Calculated properties

Task: estimate the r²SCAN result for EuYbAs (R3m).
Answer: ΔEf -1.01 eV/atom

Q: What does r²SCAN+rVV10 give for LiYTe2 (P-421m)?
A: The ΔEf is -1.49 eV/atom.

Q: What does PBE give for Sr3AsN (Pm-3m)?
A: The total magnetic moment per atom is 0.00 Bohr magnetons per atom.

Q: What does r²SCAN give for Ba2Mn2BiAs3 (Imm2)?
A: The volume per atom is 27.4 Å³/atom.